Simulation summary

We ran PBEsol on Sn-doped antipolar orthorhombic Pbca HfO2 with 37.5% of the cation sites occupied by Sn (unstressed, disorder represented by a single Hf20Sn12O64 quasirandom cell) (remark: not checked against measurements) and found that its minimum pseudocubic lattice parameter is 5.000 angstrom, its middle pseudocubic lattice parameter is 5.059 angstrom and its length of the longest pseudocubic cell edge is 5.211 angstrom.
We ran r2SCAN+rVV10 on Ge-doped antipolar orthorhombic Pbca Hf0.5Zr0.5O2 with 3.12% of the cation sites occupied by Ge (unstressed, disorder represented by a single Zr16Hf15GeO64 quasirandom cell) (remark: not checked against measurements) and found that its minimum pseudocubic lattice parameter is 5.008 angstrom, its middle pseudocubic lattice parameter is 5.058 angstrom and its length of the longest pseudocubic cell edge is 5.226 angstrom.